## Ba2MgB2O6 [C2/m]
PBEsol results
mean distance from the Ba site to its 9 nearest neighbours: 2.795 Å